[PBEsol] Ta4CN3 (Cmmm, orthorhombic): formation energy = -1.01 eV/atom
[PBEsol] Ti2CrMoAl12 (P4/mmm, tetragonal), +0.75% uniaxial strain along [100]: lattice constant c = 16.70 Å, density = 3.913 g/cm³, mean distance to the nearest neighbour = 2.685 Å, shortest distance from Mo to its first shell of neighbours = 2.685 Å, longest distance from Mo to its first shell of neighbours = 2.855 Å, mean transverse strain = -0.216 %